Calculated properties

Crystal; Symmetry; Functional; Result
Cd5ZnS4Se2; P3m1; PBEsol; "elastic constant C13 43.55 GPa; elastic constant C33 101.2 GPa; elastic constant C44 14.69 GPa; Poisson's ratio (Hill average) 0.367; longitudinal speed of sound in a polycrystal 4.013 km/s; transverse speed of sound in a polycrystal 1.841 km/s"
LaPtP; P-6m2; r2SCAN; resistivity at 300 K 67.8 μΩ cm